1. VNb₂TaN₄ (P6̄m2): PBEsol bulk modulus 343 GPa
2. PdPtZr₂ (Pmn2₁): r²SCAN bulk modulus 162 GPa
3. BaHBrCl (Pm): PET-MAD-S 1.6 (machine-learned potential) bulk modulus 29 GPa
4. CuPt₅Co₄ (Cm): EAM (force field) bulk modulus 201 GPa